Compound & Symmetry & Case & Functional & Remark & Result \\
\hline
TaRhP & P31m & neutral C in an interstitial position, 27-atom cell, from the pure elements & r2SCAN & - & formation enthalpy 1.99 eV \\
kusachiite (Bi$_2$CuO$_4$) & - & substitutional Pt impurity at the Cu site, 1 in 4 & SevenNet-l3i5 (machine-learned potential) & not the ground state & substitution energy 0.41 eV \\